Crystal	Space group	Case	Theory	Result
BrSbZn2	P3m1	on the lattice of Zn2AsBr	PBE+D3(BJ)	⟨dNN⟩ 2.506 Å; Sb-site bond length averaged over the 4 nearest neighbours 2.461 Å
Pb7S6Se	C2/m	+2% uniaxial strain along [001], other dimensions held	r²SCAN	⟨dNN⟩ 3.004 Å; minimum first-shell distance around Pb 2.997 Å; maximum first-shell Pb–neighbour separation r_max 3.079 Å